Crystal, System, Functional, Remark, Result
"amorphous multicomponent oxide with In, Ga and Zn cations in a mole ratio of 5:1:6", "O atom (bonded to 1 In, 1 Ga and 2 Zn; 2.72 Å from the defect) at interstitial H (charge +1; as a hydroxyl; nearest metals Zn at 2.2 Å, Zn at 2.3 Å, Zn at 2.4 Å, In at 2.8 Å and In at 2.9 Å)", DFT (r2SCAN), such values missed their lab check; a learned potential made the glass, quadrupole coupling C_Q of ¹⁷O -2.36 MHz; field-gradient asymmetry η 0.79
α-cristobalite SiO2(101) with 4.9 single silanols per nm², "reaction O-H* + P(NMe2)3 → O-P(NMe2)2* + HNMe2 (first ligand exchange), 1.63 nm² cell", r2SCAN+rVV10, -, zero-point correction to the activation barrier (from the adsorbed state) 0.02 eV; zero-point correction to the transition-state energy (relative to the separated reactants) 0.05 eV; zero-point correction to the adsorption energy before reaction 0.03 eV; zero-point correction to the reaction energy (from the separated reactants to the separated products) -0.01 eV